{"compound": "InGa3AsSb3", "space_group": "R3m, rhombohedral", "method": "PET-OMat-S (machine-learned potential)", "elastic tensor component C44 [GPa]": 21.90, "Poisson's ratio (Voigt–Reuss–Hill average)": 0.266, "HV (empirical estimate) [GPa]": 3.620, "longitudinal wave velocity of the polycrystalline aggregate [km/s]": 3.774, "transverse wave speed cT in a polycrystalline solid [km/s]": 2.132, "ΘD (elastic) [K]": 227.0}
{"compound": "wolframite-type magnesium molybdate", "system": "Te_Mo, 1 in every 4 substituted", "method": "hybrid DFT (HSE06)", "lattice parameter a [Å]": 4.690, "lattice parameter b [Å]": 5.668, "lattice parameter c [Å]": 4.916, "average of the 4 shortest interatomic distances from the doping site [Å]": 1.889, "change in average atomic volume [%]": 0.357}
{"compound": "YTaAl", "space_group": "P4/nmm, tetragonal", "method": "r2SCAN+SOC", "remark": "doubtful: it includes the strain energy of another functional's geometry", "formation energy from the elements [eV atom⁻¹]": -0.25}
{"compound": "RhTeBr", "space_group": "P3m1, trigonal", "system": "two-dimensional crystal, 4-layer", "method": "DFT-LDA", "remark": "doubtful", "WF [eV]": 4.14}
{"compound": "Sr2NiO3Cl", "space_group": "P4/nmm", "system": "(100) surface, 9.5 Å film", "method": "HISS", "net magnetization [μB per atom]": 0.14}
{"compound": "Ba2ScAsO6", "space_group": "Fm-3m, cubic", "system": "F_O, 1 in every 24 substituted", "method": "hybrid DFT (HSE06)", "calculated width of the largest electronic gap close to EF [eV]": 1.672, "calculated energy gap between occupied and unoccupied states [eV]": 0.971, "total magnetic moment per cell [μB]": 1, "maximum local spin moment [μB]": 0.186}
{"compound": "RhPoAt", "space_group": "C2/m, monoclinic", "system": "two-dimensional crystal, 3-layer", "method": "r2SCAN+D3(BJ)", "cleaving energy [J m⁻²]": 0.39}
{"compound": "Ti2MoRu", "space_group": "P4/mmm, tetragonal", "method": "HSEsol", "electronic density of states near the Fermi level (within about 0.4 eV) [states/eV per atom]": 0.700}
{"compound": "MgPt3Ga3", "space_group": "R-3, rhombohedral", "method": "DFT (PBEsol)", "remark": "without LO-TO splitting", "ω_max(Γ) [cm-1]": 275}
{"compound": "WTe2", "space_group": "P-6m2", "system": "sheet, 2 layers", "method": "DFT (r2SCAN)", "EA [eV]": 3.67}
{"compound": "(10-10)-oriented Cd3S2Se surface", "space_group": "P63mc, hexagonal", "system": "3.6 Å slab", "method": "DFT (r2SCAN)", "EA [eV]": 3.61}
{"compound": "(10-10)-oriented TiPo surface", "space_group": "P63/mmc, hexagonal", "system": "6.4 Å slab", "method": "DFT (r2SCAN)", "electronic density of states near the Fermi level (within about 0.2 eV) [states/eV per atom]": 0.883}
{"compound": "RuCu8Al3", "space_group": "P3m1", "system": "neutral Cu vacancy (site 6 of 8), 36-atom cell, from the pure elements", "method": "BEEF-vdW", "remark": "doubtful: it includes the strain energy of another functional's geometry", "defect formation enthalpy ΔHf [eV]": 0.14}
{"compound": "Sr2SeBr2", "space_group": "R-3m, rhombohedral", "method": "HSE06+D3", "mean atomic volume [Å^3/atom]": 34.7}
{"compound": "BaCa2Au2", "space_group": "I4/mmm, tetragonal", "method": "DFT (r2SCAN)", "calculated band gap [eV]": 0.00}
{"compound": "K2Li2SSe", "space_group": "P4mm, tetragonal", "system": "neutral V_Li, 24-atom supercell", "method": "DFT-LDA", "total magnetic moment per cell [μB]": 0.951, "maximum local spin moment [μB]": 0.102}
{"compound": "La5Si3O", "space_group": "P63/mcm, hexagonal", "system": "N_O, 1 in every 4 substituted", "method": "DFT (r2SCAN)", "substitutional energy [eV]": 3.03}
{"compound": "(100)-oriented Fe2Pd6Ag surface", "space_group": "C2/m, monoclinic", "system": "8.1 Å slab", "method": "HSE12s", "calculated band gap [eV]": 0.00}
{"compound": "SrPb2F6", "space_group": "Immm, orthorhombic", "system": "neutral V_F (10-fold site), 36-atom supercell", "method": "OFR2", "total magnetic moment per cell [μB]": 1, "maximum local spin moment [μB]": 0.130}
{"compound": "ordered Hf0.5Zr0.5V2", "space_group": "F-43m, cubic", "system": "Mo_Hf, 1 in every 4 substituted", "method": "PBEsol+DMFT", "long-time d-shell moment in the paramagnet (maximum over sites) [μB]": 0.366, "highest instantaneous on-site magnetic moment of the d electrons [μB]": 1.935}
{"compound": "La4NS3Cl3", "space_group": "P63mc, hexagonal", "system": "O_N, 1 in every 4 substituted", "method": "hybrid DFT (HSE06)", "calculated width of the largest electronic gap close to EF [eV]": 3.932, "calculated energy gap between occupied and unoccupied states [eV]": 0.000}
{"compound": "RuPdGa2", "system": "(110) film, about 9 Å thick, with Al for the outermost Ga", "method": "DFT (r2SCAN)", "electronic density of states near the Fermi level (within about 0.2 eV) [states/eV per atom]": 0.407}
{"compound": "aluminum (Al)", "space_group": "R-3m, rhombohedral", "system": "(0001) surface plane, 14.0 Å slab", "measured": "Al (fcc, Fm-3m): work function = 4.08 eV", "method": "SCAN+rVV10", "WF [eV]": 4.05}
{"compound": "GeSb2Te4", "space_group": "R3m", "system": "Pt substituting for Ge, 1 in 4", "method": "hybrid DFT (HSE06)", "calculated energy gap between occupied and unoccupied states [eV]": 0.041}
{"compound": "BaIr2Sn2", "space_group": "I4/mmm", "system": "(100) surface, 6.7 Å film", "method": "DFT (r2SCAN)", "electronic density of states near the Fermi level (within about 0.2 eV) [states/eV per atom]": 0.509}
{"compound": "BaLa5Sb6", "space_group": "C2/m, monoclinic", "system": "Hf_La (site 3 of 3), 1 in every 15 substituted", "method": "HSE03", "electronic density of states near the Fermi level (within about 0.4 eV) [states/eV per atom]": 0.320}
{"compound": "CoCr2Te4", "space_group": "C2/m, monoclinic", "method": "hybrid DFT (HSE06)", "electronic density of states near the Fermi level (within about 0.2 eV) [states/eV per atom]": 0.232, "spin polarisation in the vicinity of the Fermi level [%]": 27.98, "maximum local spin moment [μB]": 3.466}
{"compound": "ordered In0.5Ga0.5P", "space_group": "R-3m, rhombohedral", "system": "neutral V_In, 32-atom cell, chemical potentials of the pure elements", "method": "DFT (r2SCAN)", "defect formation enthalpy ΔHf [eV]": 2.56}
{"compound": "CoNiAl", "space_group": "I41md, tetragonal", "method": "optB88-vdW", "electronic density of states near the Fermi level (within about 0.4 eV) [states/eV per atom]": 1.139, "spin polarisation in the vicinity of the Fermi level [%]": -40.18, "maximum local spin moment [μB]": 0.977}
{"compound": "scandium monoselenide (ScSe)", "space_group": "P63/mmc, hexagonal", "system": "neutral V_Se, Sc-rich case, periodic cell with 36 atoms", "method": "DFT (r2SCAN)", "remark": "doubtful: it includes the strain energy of another functional's geometry", "defect formation enthalpy ΔHf [eV]": 0.99}
{"compound": "HfVSnS6", "space_group": "Cm, monoclinic", "system": "two-dimensional crystal, 2-layer", "method": "HSEsol", "maximum local spin moment [μB]": 1.098}
{"compound": "chalcopyrite CdSiAs2", "space_group": "I-42d", "system": "Mn substituting for Si, 25% Mn", "method": "MGGAC", "total magnetic moment per cell [μB]": 3.001, "maximum local spin moment [μB]": 3.839}